| compound | symmetry | case | functional | remark | result |
|---|---|---|---|---|---|
| Sc5Co4Pd intermetallic | P4/mmm, No. 123 | biaxially strained by -1% in the (001) plane | r2SCAN | - | volume 15.3 Å³ per atom |
| CuCo3Ni2 intermetallic | Amm2, No. 38 | - | PET-OMat-S (machine-learned potential) | - | formation energy from the elements 0.06 eV atom⁻¹ |
| VRuFePt intermetallic | Pmmm, No. 47 | - | AM05 | doubtful: it includes the strain energy of another functional's geometry | formation energy from the elements -0.25 eV atom⁻¹ |
| SrSbAsO6 | P312 | - | HSE06+BSE | - | electron–hole binding energy of the lowest direct excitonic state 0.741 eV; reflectivity at 589 nm 10.01 %; optical constant n at 589 nm 1.926 |
| lead molybdenum selenide PbMoSe4 | P-1, No. 2 | - | r2SCAN | - | min. optical phonon freq. at Γ (imag. as negative) 29.94 cm^-1 |
| Sr2CrSbO6 | C2/m, No. 12 | magnetic ordering: UUD | HSE06 | - | total magnetic moment per atom 0.10 μ_B/atom |
| CsKTeSe | P3m1 | +2.4% uniaxial strain along [11-20] | LDA | doubtful: it relaxed to a cell whose proportions differ from the given one's by over 8% | volume 39.4 Å³ per atom |
| delta-tungsten mononitride | - | - | WC | - | density of states within about 0.2 eV of the Fermi energy 0.508 states/eV per atom; Fermi-surface average of v_F 7.141 10⁵ m/s |
| sodium silver aluminum chloride NaAg2AlCl6 | R3, No. 146 | - | PBEsol | - | min. optical phonon freq. at Γ (imag. as negative) 36.23 cm^-1; mean electronic dielectric constant ε_∞ 3.601; long-wavelength index of refraction (isotropic average) 1.897; birefringence Δn (n_e − n_o) -0.053 |
| Mn2Ga3 intermetallic | P4/m, No. 83 | magnetic ordering: ferromagnetic | LDA | - | density of states within about 0.4 eV of the Fermi energy 0.641 states/eV per atom; spin polarization near E_F -21.79 %; highest spin moment of any atom 2.226 μ_B |
| TaCoPtAl | F-43m | - | MACE-MPA-0 (machine-learned potential) | without LO-TO splitting | top zone-centre optical mode 252 cm^-1 |
| Zr3O | R-3c | +2.25% uniaxial strain along [11-20], other dimensions held | HSE06 | - | density of states within about 0.2 eV of the Fermi energy 0.269 states/eV per atom; ΔE vs. the undeformed cell 6.304 meV/atom; uniaxial stress (tension positive) 4.982 GPa |